Computed values

Formula & Symmetry & Case & Theory & Remark & Result \\
\hline
TiMoS2Se2 & P-6m2 & Cl substituting for S, 1 in 8 & GFN1-xTB (tight binding) & doubtful: it relaxed to a cell whose proportions differ from the given one's by over 8% & D(E) averaged from about 0.4 eV below to about 0.4 eV above E_F 0.644 states/eV per atom \\
Al3Lu & P63/mmc, no. 194 & - & DFT-r2SCAN & - & D(E) averaged from about 0.4 eV below to about 0.4 eV above E_F 0.325 states/eV per atom \\
ZrTa5C6 & P-3m1 & neutral Ta vacancy (site 1 of 3), 48-atom cell & DFT-PBEsol & - & D(E) averaged from about 0.4 eV below to about 0.4 eV above E_F 0.268 states/eV per atom \\
B2Co2Y & I4/mmm, no. 139 & Mn_Co center, 1 in 10 & DFT-r2SCAN & - & D(E) averaged from about 0.4 eV below to about 0.4 eV above E_F 0.402 states/eV per atom \\
Co3Ni4Pt & P4/mmm, no. 123 & - & DFT-PBEsol & - & D(E) averaged from about 0.4 eV below to about 0.4 eV above E_F 1.252 states/eV per atom; spin polarisation in the vicinity of the Fermi level -62.53 %; maximum site-projected spin moment 1.726 μ_B \\
Fe6AlInC2 & Fm-3m & - & DFT-r2SCAN & - & D(E) averaged from about 0.4 eV below to about 0.4 eV above E_F 0.717 states/eV per atom; spin polarisation in the vicinity of the Fermi level -53.52 %; maximum site-projected spin moment 2.077 μ_B \\
hexagonal antiperovskite Ba3NNa & - & O_N center, 1 in 6 & PBE+D3(BJ) & doubtful: the average over energy may be far from the value at the Fermi level itself, and can even change the other way & D(E) averaged from about 0.4 eV below to about 0.4 eV above E_F 0.818 states/eV per atom \\
AlCo & R-3m, no. 166 & neutral Vac_Co center, 32-atom cell & DFT-PBEsol & - & D(E) averaged from about 0.4 eV below to about 0.4 eV above E_F 0.896 states/eV per atom; spin polarisation in the vicinity of the Fermi level -23.54 %; total spin moment per cell 8.09 μ_B; maximum site-projected spin moment 0.719 μ_B \\